Computed values

PbLa₂TiO₆ [R3̄, No. 148] | SevenNet-0 (machine-learned potential) (remark: without LO-TO splitting) | highest-frequency Γ mode without LO–TO splitting: 612 cm⁻¹
Pb₅SnTe₆ [C2/m, No. 12] | PBEsol (remark: without LO-TO splitting) | highest-frequency Γ mode without LO–TO splitting: 107 cm⁻¹